Calculated properties

LAK on r²SCAN geometries gives an O atom (bonded to 2 In and 2 Zn at 2.04 to 2.22 Å) in amorphous In-Zn oxide (In:Zn = 1:1) (defect-free, quenched sample 5) (remark: such values missed their lab check; a learned potential made the glass) an electric quadrupole coupling constant C_Q of the O-17 nucleus of 1.69 MHz.

r2SCAN gives a Rh atom occupying a C lattice site in Ti2AlC (#194) a net Bader charge of rhodium of -2.33 e, an atomic magnetic moment of rhodium of 0 μB, an Ω_rel of 18.7 Å³, a minimum Rh-Ti distance of 2.22 Å and a minimum Rh-Al distance of 2.71 Å.

r2SCAN gives a Cd atom occupying a Mo lattice site in Mo3Al (#223) (remark: not checked against measurements) a dissolution energy of Cd with elemental bulk Cd and Mo as reference states of 2.66 eV.

r²SCAN molecular dynamics predicts that one impact of a neutral 25 eV Ne atom on (100)-oriented Si slab with a 2×1 reconstruction and every dimer atom singly terminated by Br (incident along the normal, on a line that passes 0.93 Å from Br 2.1 Å above the top and 0.70 Å from Si at the top, slab at 0 K, depths below the host's highest atom, negative above it) (remark: one trajectory, not a mean) has a ΔE_pot at 25.3 fs of 2.07 eV, a ΔE_pot at 30.5 fs of 1.00 eV, a ΔE_pot at 68.4 fs of 6.12 eV, a ΔE_pot at 113.5 fs of 9.92 eV, a ΔE_pot at 165.4 fs of 12.19 eV and a ΔE_pot at 208.8 fs of 11.23 eV.

DD-r²SCAN predicts that a Mn atom occupying a Ga lattice site complexed with a B atom occupying a Ga lattice site in hexagonal gallium nitride (in its lowest form at each charge) (remark: not checked against measurements) has a minimum principal component of the elastic dipole tensor for q = 0 (positive = expansive) of -19.8 eV, a middle principal value of the elastic dipole tensor P_ij at q = 0 (positive = expands the crystal) of -14.6 eV and a P_1 in the 0 charge state (elastic dipole principal values ordered P_1 ≥ P_2 ≥ P_3, positive for dilatation of the crystal) of -11.1 eV.

HSE06 at r²SCAN's lattice predicts that O on N's site in wurtzite AlN (P63mc) (charge -1, Cs symmetry, atom: the defect's O, with 3 Al as neighbours) has a largest wavenumber from the one-atom partial Hessian (rest of the lattice frozen) of 688 1/cm.

r2SCAN predicts that a Ge atom occupying a Si lattice site in sinoite (disilicon dinitride oxide) (net spin 0 μB at charge 0 and 1 μB at charge -1) (remark: one charge is never the lowest (negative U); such barriers missed their lab check, and real ones can be far lower) has a classical activation energy for hole capture at charge -1, from the CC diagram of 1.98 eV.

HISS gives a S-on-Zn antisite defect in zinc blende ZnS (#216) (net spin 1 μB at charge +1 and 0 μB at charge 0) (remark: such values missed their lab check) a reorganisation energy λ for q = +1, starting at the q = 0 equilibrium geometry of 0.62 eV, a Huang–Rhys factor in charge state +1, starting from the geometry of charge state 0 of 39, an energy of the effective phonon mode at charge +1, 1D configuration coordinate for the +1/0 transition of 14 meV, a reorganisation energy λ for q = 0, starting at the q = +1 equilibrium geometry of 0.66 eV, a Huang–Rhys factor in charge state 0, starting from the geometry of charge state +1 of 31 and an energy of the effective phonon mode at charge 0, 1D configuration coordinate for the +1/0 transition of 20 meV.

r2SCAN predicts that a free-standing (111) slab, 0.64 nm thick, of TaN (tantalum nitride) (#225) (5 atomic layers, both faces Ta-terminated, 300 K, current along [10-1], by projection on atomic spheres) has a relative contribution of atomic layer 1 from the top (tantalum) to the ballistic conductance of 26.7 %, a relative contribution of atomic layer 2 from the top (nitrogen) to the ballistic conductance of 7.6 % and a relative contribution of atomic layer 3 from the top (tantalum) to the ballistic conductance of 31.3 %.

rev-vdW-DF2 predicts that the band of the C-H stretch of CH bonded to two C and Mo (one mode per cell) at the reacting site after the step RuCp2 → Ru(C5H5)* + C5H5* on uncovered (110) face of molybdenum (1.1 nm² cell) (remark: the product may have lower forms) has an average length of the bonds undergoing the stretching vibration of 1.090 Å.

HSE06 on r²SCAN geometries predicts that a Ga atom (bonded to 5 O; 3.98 Å from the defect) at an O vacancy with two H 2.2 and 4.7 Å away (charge +2; as one H on metal and a hydroxyl; the missing O was bonded to 2 In, 1 Ga and 1 Zn; the metals nearest to the vacant site are Zn at 2.0 Å, Ga at 2.1 Å, In at 2.5 Å, In at 2.9 Å and Ga at 3.2 Å) in a-In–Ga–Zn–O with cation ratio In:Ga:Zn = 1:2:1 (remark: such values missed their lab check; a learned potential made the glass) has a ⁷¹Ga C_Q of 15.2 MHz.

r²SCAN + T-matrix and Boltzmann transport gives a Fe atom occupying an In lattice site in ZnInGaO4 (indium gallium zinc oxide) (#160) (ordered model, charge +1, 4 unpaired electrons, no free-carrier scattering, 1e20 defects/cm³) (remark: this method missed its lab check on dopants that give free carriers; the defect's scattering is probably a little low; leaves out scattering by the defect's spin or reorientation; the change in the bonds probably reaches beyond the atoms calculated; the real, disordered material conducts heat much less well) a κ_L (⊥ c, 300 K) of 22.3 W/m·K and a κ_L ∥ c at 300 K of 15.1 W/m·K.

r²SCAN+rVV10//rev-vdW-DF2 gives the reaction SiH3Cl* → SiH3* + Cl* on Si-terminated tetragonal MoSi2(112) precovered with 3.6 (Cp) per nm² (1.65 nm² cell) (remark: not checked against measurements; the layer rearranges into a higher form than its reference, and a lower one may exist; the search may have missed a lower arrangement of the layer) a reaction energy with each species adsorbed separately of -0.50 eV.

r2SCAN gives an O atom (bonded to 2 Ga and 1 Zn; to 3 Ga and 1 Zn without the defect; 2.61 Å from the defect) at an O vacancy holding one H (charge +1; as H on metal; the missing O was bonded to 2 Ga and 1 Zn; nearest metals Ga at 1.7 Å, Zn at 2.0 Å, Ga at 2.5 Å, Zn at 2.9 Å and Ga at 3.1 Å) in amorphous Ga-Zn-O with Ga:Zn = 2:1 (remark: such values missed their lab check; a learned potential made the glass; includes a lasting rearrangement of the glass) an electric quadrupole coupling constant C_Q of the O-17 nucleus of 5.53 MHz and a quadrupolar asymmetry parameter η_Q of 0.29.

ωB97X-D3(BJ) predicts that gaseous Hf(CF3)(NMe2)3⁺ (doublet, rearranged, cation of: tris(dimethylamido)(trifluoromethyl)hafnium) has a minimum Hf-C distance of 2.243 Å and a minimum Hf-N distance of 1.979 Å.

harmonic transition-state theory on RPBE//rev-vdW-DF2 gives the reaction Si2H6* → 2 SiH3* on Si-terminated CoSi2(111) precovered with 6.3 CH2CHCH2 per nm² (1.12 nm² cell) (remark: the surface itself rearranges; the layer rearranges into a higher form than its reference, and a lower one may exist; the search may have missed a lower arrangement of the layer; no saddle, and the path may rise further) a log10 k_b (s⁻¹ per site, unit coverages) at 300 °C of 6.7.